According to GGA-PBE, the (111) surface plane of cubic intermetallic ZrCu₂Zn (Fm3̄m) has a surface energy of 1.77 J/m2.